a-SiCN:H with 39 at.% H (modeled as Si₃₆N₂₂C₂₈H₅₄), reaction Si-H + HCl → Si-Cl + H2 of one molecule with one Si-H bond, at one 1.49 Å bond picked as typical, with the attacked Si bonded to 2 H and 2 C, and the leaving H to 1 Si, with the molecule beside it, before it reacts; r2SCAN+rVV10 (remark: the glass is a bond-switching model); Bader charge of the attacked Si: 2.70 e; Bader charge of the leaving H: -0.66 e; Bader charge of the molecule's Cl: -0.49 e; Bader charge of the transferred H: 0.40 e
porous OSG (SiCOH) network of composition Si₂₇C₁₈O₄₅H₅₄ with three Si atoms for every two methyl groups, reaction Si-O + NH3 → Si-NH2 + H-O of one molecule with one Si-O bond, at the saddle point for cleaving one typical 1.62 Å bond of a 152° Si–O–Si bridge, attacked Si center with 3 O and 1 C ligands, leaving O linked to 2 Si; r2SCAN+rVV10 (remark: the glass is a bond-switching model); Bader charge of the attacked Si: 3.12 e; Bader charge of the leaving O: -1.55 e; Bader charge of the molecule's N: -1.48 e; Bader charge of the transferred H: 0.57 e